Computed values

Calculations on Bi3AlS6 (P21/m) with r²SCAN+rVV10 yield an atomic volume of 25.4 Å³/atom.